crystal; symmetry; system; method; remark; result; measured
cubic Mn₆Ga₂N; No. 225; -; r2SCAN; -; bulk modulus 77 GPa; -
orthorhombic Ti₈ON₃; No. 65; -; r2SCAN; -; cell volume per atom 12.2 A^3/atom; -
orthorhombic scandium(III) sulfide; No. 70; (010) slab; r2SCAN; -; γ_surf 0.55 J m⁻²; -
cubic SrSnO3; Pm-3m; -; r2SCAN; -; "calculated density 6.30 g/cm^3; ΔE vs. competing phases 36 meV/atom; cohesive energy E_c 5.13 eV atom⁻¹"; SrSnO3 (perovskite, Pnma): density 6.434 g/cm³ (from unit-cell volume)
rhombohedral Tl₂Mg(CO₃)₂; No. 148; (0001) slab; DD-RSH-CAM, as a correction to r²SCAN+rVV10; -; "ionisation energy (DD-RSH-CAM) 6.00 eV; EA (DD-RSH-CAM) 1.38 eV"; -
orthorhombic MgNiSiO₄; No. 74; -; r²SCAN+U; -; "calculated density 4.45 g/cm^3; ΔE vs. competing phases 30 meV/atom"; -
rhombohedral MgZr₂N; No. 166; B interstitial; r2SCAN; with one N atom pushed out of its site, with the framework broken; interstitial boron binding energy 0.32 eV; -
Ta4Fe4Si7; I4/mmm; -; r²SCAN+rVV10; -; enthalpy of formation -0.50 eV atom⁻¹; -
cubic Sc₆Mg₂C; No. 225; (110) slab; PBEsol; -; workfunction 3.45 eV; -
TiSn4O10; P42/mnm; -; r2SCAN; -; "elastic shear modulus 102 GPa; E-modulus 264 GPa"; -
Zn2SnGeP4; I-4; -; HSE06; -; lowest antisite pair formation energy 0.06 eV; -
LiCu7Sb8F48; Fm-3m; -; r2SCAN; the magnetic order is undecided; net magnetization 0.00 μB per atom; -
monoclinic In₃₁RuTe₁₆S₃₂; No. 8; -; HSE06; -; computed band-gap energy 1.59 eV; -
rhombohedral ZnGaSbTe; No. 160; (11-20) slab; r²SCAN+rVV10; -; γ_surf 0.57 J m⁻²; -
II-Ni₄Nb₂O₉; -; -; r2SCAN; -; net magnetization 0.00 μB per atom; -
monoclinic Mn₂O(PO₄); No. 15; -; r²SCAN+U; -; bulk modulus 137 GPa; -